amorphous SiO2 surface bearing 4.1 OH groups per nm², reaction [C11H19O2]* + Hf(NMe2)4 → NMe2* + [C11H19O2]Hf(NMe2)3 (Hf(NMe2)4 = tetrakis(dimethylamido)hafnium) at a full inhibitor layer of 2,2,6,6-tetramethyl-3,5-heptanedione (enol) (bound by Hthd + OH* → C11H19O2* + H2O; 1.4 per nm²), cell footprint 1.45 nm² by optB88-vdW//r²SCAN+rVV10 (remark: not checked against measurements; a higher saddle may lie on the way; one patch of a glass that a learned potential made; the reference layer relaxed to a lower form; the slab has a lower form) => ΔE‡ relative to the separated reactants 2.07 eV, activation barrier from the adsorbed state 3.23 eV
hydroxylated m-ZrO2(-111) slab carrying 4.5 bridging OH per nm², reaction [C4H9O]* + Ru(tmm)(CO)3 → [C4H9O]Ru(tmm)(CO)2* + CO (Ru(tmm)(CO)3 = tricarbonyl(trimethylenemethane)ruthenium) at a full inhibitor layer of butanal (bound by butanal + H* → C4H9O*; 3.0 per nm²), cell footprint 1.33 nm² by HSE06-D3(BJ)//r²SCAN+rVV10 (remark: not checked against measurements; an unconfirmed saddle) => ΔE‡ relative to the separated reactants 1.57 eV, activation barrier from the adsorbed state 2.20 eV
clean Ir(111), reaction MoOCl4 → MoOCl3* + Cl*, cell footprint 1.02 nm² by r²SCAN+rVV10 (remark: this method missed its lab check on barriers; other bonds change too) => ΔE‡ relative to the separated reactants -3.28 eV
clean Ru(0001), reaction TaCl5 → TaCl4* + Cl* at a full inhibitor layer of aniline (bound by aniline → C6H6N* + ½ H2; 1.9 per nm²), cell footprint 1.57 nm² by r²SCAN+rVV10 (remark: not checked against measurements; a higher saddle may lie on the way; the inhibitors move aside, over an unknown barrier) => ΔE‡ relative to the separated reactants -2.51 eV, activation barrier from the adsorbed state 0.17 eV, inhibitor-induced shift in transition-state energy (inhibited minus uninhibited surface, each at its best site) 1.44 eV
clean Mo(110), reaction GaCl3 → GaCl2* + Cl* at a full inhibitor layer of aniline (bound by aniline → C6H6N* + ½ H2; 2.6 per nm²), cell footprint 1.54 nm² by r²SCAN+rVV10 (remark: not checked against measurements; from a constrained structure, not a true saddle; the inhibitors move aside, over an unknown barrier) => ΔE‡ relative to the separated reactants -0.77 eV, activation barrier from the adsorbed state 0.78 eV
clean TiN(100) surface, reaction MoOF4 → MoOF3* + F* at a full inhibitor layer of butanethiol (bound by BuSH → C4H9S* + ½ H2; 5.6 per nm²), less one molecule per cell,, cell footprint 1.78 nm² by rev-vdW-DF2//r²SCAN+rVV10 (remark: not checked against measurements; from a constrained structure, not a true saddle; the inhibitors move aside, over an unknown barrier; the reference layer relaxed to a lower form; the top may be a constrained point on the way into the layer) => ΔE‡ relative to the separated reactants -0.56 eV, inhibitor-induced shift in transition-state energy (inhibited minus uninhibited surface, each at its best site) 2.69 eV
pristine α-Al2O3(0001), reaction MoF6 → MoF5* + F* (dissociative adsorption), cell cross-section 1.37 nm² parallel to the surface by rev-vdW-DF2//r²SCAN+rVV10 (remark: r2SCAN+rVV10 missed its lab check on barriers; a barrierless path may exist; a lower path may exist; the path was followed in a higher electronic state; the saddle covers only part of the step; the saddle may be that of another motion) => ΔETS with reactants at infinite separation as reference -0.47 eV
clean W(110), reaction Ru(EtCp)2 → Ru(EtCp)* + EtCp* (Ru(EtCp)2 = bis(ethylcyclopentadienyl)ruthenium) at a full inhibitor layer of acetylacetone (enol) (bound by Hacac → C5H7O2* + ½ H2; 2.7 per nm²), cell footprint 1.48 nm² by optB88-vdW//r²SCAN+rVV10 (remark: not checked against measurements; a structure isn't fully relaxed; from a constrained structure, not a true saddle; the inhibitors move aside, over an unknown barrier) => ΔE‡ relative to the separated reactants 4.53 eV, activation barrier from the adsorbed state 5.49 eV, inhibitor-induced shift in transition-state energy (inhibited minus uninhibited surface, each at its best site) 7.29 eV
a-Si3N4 with an areal density of 4.3 per nm² for NH2 and 4.3 per nm² for NH, reaction [C4H10N]H* + RuO4 → [C4H10N]ORuO2(OH)* at a full inhibitor layer of butylamine (bound by BuNH2 → C4H11N*; 1.7 per nm²), less one molecule per cell,, cell footprint 1.16 nm² by rev-vdW-DF2//r²SCAN+rVV10 (remark: not checked against measurements; a higher saddle may lie on the way; a lower path may exist; an unconfirmed saddle; its edge-sharing tetrahedra may be unusually reactive; one patch of a glass that a learned potential made; the slab has a lower form) => ΔE‡ relative to the separated reactants 0.16 eV
clean Cu(111), reaction Ru(EtCp)2 → Ru(EtCp)* + EtCp* (Ru(EtCp)2 = bis(ethylcyclopentadienyl)ruthenium) at a full inhibitor layer of trichloro(propyl)silane (bound by Si(nPr)Cl3 → SiC3H7Cl2* + Cl*; 2.0 per nm²), cell footprint 1.48 nm² by optB88-vdW//r²SCAN+rVV10 (remark: not checked against measurements; a surface atom is drawn up, over an unknown barrier; from a constrained structure, not a true saddle; the inhibitors move aside, over an unknown barrier) => ΔE‡ relative to the separated reactants 1.28 eV, activation barrier from the adsorbed state 2.38 eV, inhibitor-induced shift in transition-state energy (inhibited minus uninhibited surface, each at its best site) 1.51 eV
amorphous TiO2 surface bearing 4.1 OH groups per nm², reaction O-H* + MoCl5 → O-MoCl4* + HCl at a full inhibitor layer of acetylacetone (enol) (bound by Hacac + OH* → C5H7O2* + H2O; 2.0 per nm²), less one molecule per cell,, cell footprint 1.46 nm² by optB88-vdW//r²SCAN+rVV10 (remark: not checked against measurements; one patch of a glass that a learned potential made) => ΔE‡ relative to the separated reactants -1.03 eV, activation barrier from the adsorbed state 0.21 eV, inhibitor-induced shift in transition-state energy (inhibited minus uninhibited surface, each at its best site) -0.13 eV, reaction energy from the separated reactants to the adsorbed products -1.39 eV, E(separated products) − E(separated reactants) -0.85 eV
bare a-HfO2, reaction [C4H9S]* + MoO2Cl2 → Cl* + [C4H9S]MoO2Cl at a full inhibitor layer of butanethiol (bound by BuSH → C4H9S* + H*; 0.8 per nm²), cell footprint 1.19 nm² by rev-vdW-DF2//r²SCAN+rVV10 (remark: not checked against measurements; an unconfirmed saddle; one patch of a glass that a learned potential made) => ΔE‡ relative to the separated reactants -0.90 eV, activation barrier from the adsorbed state 1.19 eV
clean C54-TiSi2(001) surface, reaction [C4H10O3P]H* + Hf(NMe2)4 → [C4H10O3P]Hf(NMe2)3* + HNMe2 (Hf(NMe2)4 = tetrakis(dimethylamido)hafnium) at a full inhibitor layer of butylphosphonic acid (bound by BuPO3H2 → PC4H10O3* + H*; 3.8 per nm²), cell footprint 1.57 nm² by r²SCAN+rVV10 (remark: not checked against measurements; other bonds change too; the slab has a lower form; the top may be a constrained point on the way into the layer) => ΔE‡ relative to the separated reactants -0.41 eV